Simulation summary

trimethylsiloxy-functionalized α-cristobalite SiO₂(101) (2.4 OSiMe3 and 2.4 OH per nm²) with adsorbed SiCl₂ (adsorbed as the whole molecule, 0.61 per square nanometre) was studied in ωB97M-V//r2SCAN+rVV10 (remark: not checked against measurements; distant slab atoms move, so it may depend on the cell's size; one of several forms of this termination; at best metastable, as a reacted form is lower in r2SCAN+rVV10), where its adsorption energy (negative if bound) equals -0.78 eV. Within RPBE//rev-vdW-DF2, CpH adsorbed on Ni/Si-terminated NiSi(010) (axes b < a < c) (remark: the same calculation in rev-vdW-DF2 missed its lab check) is found to have an adsorption energy E_ads (negative = bound) of -1.05 eV and an energy of formation from CH₄(g) and H₂(g) of 5.45 eV. H₂ on Rh(111) was studied in RPBE//rev-vdW-DF2 (remark: the same calculation in rev-vdW-DF2 missed its lab check), where its adsorption energy E_ads (negative = bound) equals -0.22 eV. HfCp2Me2 adsorbed on hydroxylated anatase TiO2(001), with 4.7 terminal OH per nm² (coverage 0.78 per nm², intact) was studied in r2SCAN+rVV10 (remark: not checked against measurements; the real surface's reconstruction is left out), where its adsorption energy (negative if bound) equals -0.82 eV.